DFT results

Compound; Symmetry; System; Functional; Result
Al2GeSiO7; Cm; -2.25% biaxial strain in the (001) plane, other dimensions held; rigid-ion Morse (force field); "energy relative to the unstrained structure 15.78 meV per atom; mean in-plane stress (negative in compression) -11.55 GPa"
AgZn3; P-6m2; +2.4% biaxial strain in the (0001) plane; PET-OMAD-S (machine-learned potential); "energy relative to the unstrained structure 7.177 meV per atom; mean in-plane stress (negative in compression) 3.305 GPa"
Pt3NiGeSi3; No. 6; [100] axis strained uniaxially by -1%; MACE-MPA-0 (machine-learned potential); "energy relative to the unstrained structure 0.737 meV per atom; uniaxial stress (tension positive) -1.637 GPa"
C49-titanium disilicide; -; [010] axis strained uniaxially by -1%; MACE-MPA-0 (machine-learned potential); "energy relative to the unstrained structure 0.857 meV per atom; uniaxial stress (tension positive) -1.933 GPa"
wurtzite cadmium monosulfide; No. 186; ε = +3% along [11-20], all other strain components zero; DFT (PBEsol); "energy relative to the unstrained structure 5.371 meV per atom; uniaxial stress (tension positive) 2.514 GPa"
TiVSe2Te2; -; sheet, +1% biaxial strain in its plane; PET-OMat-S (machine-learned potential); "energy relative to the unstrained structure 1.420 meV per atom; mean normal membrane stress (tension positive) 0.623 N/m"
GaAl3Sb4; R3m; -0.75% biaxial strain in the (0001) plane; PET-OMat-S (machine-learned potential); "energy relative to the unstrained structure 1.165 meV per atom; mean in-plane stress (negative in compression) -0.836 GPa"
SnSi7; No. 38; (001)-plane biaxial strain: -1%; GFN1-xTB (tight binding); "energy relative to the unstrained structure 1.714 meV per atom; mean in-plane stress (negative in compression) -1.206 GPa"
bayerite H3AlO3; No. 14; -3% biaxial strain in (100), no Poisson relaxation; MACE-MPA-0+D3(BJ) (machine-learned potential); "energy relative to the unstrained structure 11.06 meV per atom; mean in-plane stress (negative in compression) -8.612 GPa"
SnGe9; Imm2; +2.25% uniaxial strain along [100], other dimensions held; CHGNet 0.3.0 (machine-learned potential); "energy relative to the unstrained structure 2.010 meV per atom; uniaxial stress (tension positive) 1.094 GPa"
zinc-blende SiGe; -; (001)-plane biaxial strain: -1%; GFN1-xTB (tight binding); "energy relative to the unstrained structure 1.701 meV per atom; mean in-plane stress (negative in compression) -1.192 GPa"
Al2SeS; No. 31; [001] axis strained uniaxially by -0.5%; DFT (PBE); "energy relative to the unstrained structure 0.080 meV per atom; uniaxial stress (tension positive) -0.191 GPa"
Cu3AsSe4; I-42m; +1.5% uniaxial strain along [001]; PET-OMat-S (machine-learned potential); "energy relative to the unstrained structure 0.615 meV per atom; uniaxial stress (tension positive) 0.600 GPa"
Be3MgO4; I-42m; -1.5% biaxial strain in the (100) plane; DFT (PBE); "energy relative to the unstrained structure 3.311 meV per atom; mean in-plane stress (negative in compression) -4.216 GPa"
Ti3V2CN4; No. 166; [11-20] axis strained uniaxially by +2.4%; MACE-MPA-0 (machine-learned potential); "energy relative to the unstrained structure 4.580 meV per atom; uniaxial stress (tension positive) 6.549 GPa"
Ga4N3As; No. 156; [1-100] axis strained uniaxially by -1.5%; GFN1-xTB (tight binding); "energy relative to the unstrained structure 1.149 meV per atom; uniaxial stress (tension positive) -1.590 GPa"
LaYTa2O8; No. 5; (100)-plane biaxial strain: -1.6%; DFT (PBEsol); "energy relative to the unstrained structure 6.074 meV per atom; mean in-plane stress (negative in compression) -4.576 GPa"
MgZn5O6; No. 8; [100] axis strained uniaxially by +1.2%; rigid-ion Morse (force field); "energy relative to the unstrained structure 0.531 meV per atom; uniaxial stress (tension positive) 1.221 GPa"
Y2GeSiO7; No. 8; ε = -1.5% along [001], all other strain components zero; DFT (PBE); "energy relative to the unstrained structure 1.949 meV per atom; uniaxial stress (tension positive) -2.641 GPa"
PbFCl-type yttrium oxide chloride; -; +4.5% biaxial strain in (110), no Poisson relaxation; PET-OMat-S+D3(BJ) (machine-learned potential); "energy relative to the unstrained structure 35.92 meV per atom; mean in-plane stress (negative in compression) 6.660 GPa"
InGa2Al2Sb5; No. 8; +2.4% biaxial strain in (010), no Poisson relaxation; DFT (PBE); "energy relative to the unstrained structure 11.29 meV per atom; mean in-plane stress (negative in compression) 2.321 GPa"
GaAlN2; No. 8; ε = +1% along [010], all other strain components zero; MACE-MPA-0+D3(BJ) (machine-learned potential); "energy relative to the unstrained structure 1.169 meV per atom; uniaxial stress (tension positive) 3.332 GPa"
BiSb3SeTe5; R3m; +3% uniaxial strain along [1-100], other dimensions held; PBE+D3(BJ); "energy relative to the unstrained structure 6.611 meV per atom; uniaxial stress (tension positive) 2.207 GPa"
Pt2GeSi; No. 11; shear strain of +3.38% between the [010] and [001] directions; SevenNet-l3i5 (machine-learned potential); "energy relative to the unstrained structure 1.581 meV per atom; shearing stress (τ) 0.912 GPa"